First-principles data

Sc₂TiN₃ (space group P3̄m1, trigonal); DFT (r2SCAN); basal-plane resistivity due to electron-phonon scattering at 300 K 19.76 μΩ cm; phonon resistivity ρ_ph parallel to c at T = 300 K 42.63 μΩ cm; electron-phonon coupling constant λ 0.387; electron mean free path at 300 K 6.848 nm
PtPd₂Au (space group P4/mmm, tetragonal); DFT (r2SCAN); basal-plane resistivity due to electron-phonon scattering at 300 K 7.190 μΩ cm; phonon resistivity ρ_ph parallel to c at T = 300 K 7.529 μΩ cm; electron-phonon coupling constant λ 0.321; electron mean free path at 300 K 13.19 nm